{"formula": "Co2C", "sg": "P42/mnm", "xc": "PBE", "calculated band gap [eV]": 0.00}
{"formula": "TaGaSrBaO6", "sg": "F-43m, No. 216", "case": "start: r²SCAN", "xc": "GW (G0W0@r2SCAN)", "calculated band gap [eV]": 6.07}
{"formula": "MnCl2·2H2O", "sg": "C2/m, No. 12", "xc": "r2SCAN+rVV10", "calculated band gap [eV]": 3.69}
{"formula": "lithium calcium silicate", "sg": "I-42m, No. 121", "xc": "DD-r2SCANH", "calculated band gap [eV]": 9.26}
{"formula": "TiKF4", "sg": "Cmcm, No. 63", "xc": "HSE06", "calculated band gap [eV]": 3.45}
{"formula": "RhSr2H5", "sg": "I4mm, No. 107", "xc": "QSGW", "calculated band gap [eV]": 2.09}
{"formula": "K2CdSn", "sg": "P63/mmc", "xc": "r2SCAN", "calculated band gap [eV]": 0.00}
{"formula": "Zn6Zr2Mg", "sg": "P6/mmm, No. 191", "xc": "PBE", "calculated band gap [eV]": 0.00}
{"formula": "sodium hydroxide", "sg": "Amm2, No. 38", "xc": "r2SCAN+rVV10", "calculated band gap [eV]": 3.94}
{"formula": "LiCrO(SO4)", "sg": "C2/c", "xc": "r2SCAN+U", "calculated band gap [eV]": 1.74}
{"formula": "KBeMnF6", "sg": "C2/c", "xc": "HSE06", "calculated band gap [eV]": 4.79}
{"formula": "Al2MgSe4", "sg": "R3m, No. 160", "xc": "HSEsol", "calculated band gap [eV]": 0.65}
{"formula": "Lu8Sr3O15", "sg": "Cm, No. 8", "xc": "DD-r2SCANH with spin-orbit coupling", "calculated band gap [eV]": 5.69}
{"formula": "AlNdSi", "sg": "I4_1md, No. 109", "xc": "PBE", "remark": "4f levels left out", "calculated band gap [eV]": 0.00}
{"formula": "thallium(I) bromide", "sg": "I4_1/a, No. 88", "xc": "HSE06", "calculated band gap [eV]": 3.23, "expt.": "TlBr (cubic, Pm-3m): band gap = 2.68 eV (298 K)"}
{"formula": "VO3H3", "sg": "Cc, No. 9", "xc": "r2SCAN+U+rVV10", "calculated band gap [eV]": 1.24}
{"formula": "HgK3Cl3", "sg": "Pm-3m, No. 221", "xc": "HSE06", "calculated band gap [eV]": 3.71}
{"formula": "Co5Mg3Cu2O10", "sg": "P-1, No. 2", "xc": "r2SCAN+U", "calculated band gap [eV]": 0.49}
{"formula": "NaGaH4", "sg": "Cmcm", "xc": "HSE06", "calculated band gap [eV]": 5.81}
{"formula": "SnGaLiF6", "sg": "Pc, No. 7", "xc": "PBEsol", "calculated band gap [eV]": 4.25}
{"formula": "FeCuKS2", "sg": "Cm, No. 8", "xc": "r2SCAN", "calculated band gap [eV]": 0.77}
{"formula": "BiBaNaF6", "sg": "P3, No. 143", "xc": "HSE06", "calculated band gap [eV]": 6.69}
{"formula": "Ga2Ir2Ba", "sg": "I4/mmm, No. 139", "case": "nonmagnetic calculation", "xc": "r2SCAN", "calculated band gap [eV]": 0.00}
{"formula": "alpha-iron(II) molybdate", "xc": "r2SCAN+U", "calculated band gap [eV]": 1.36}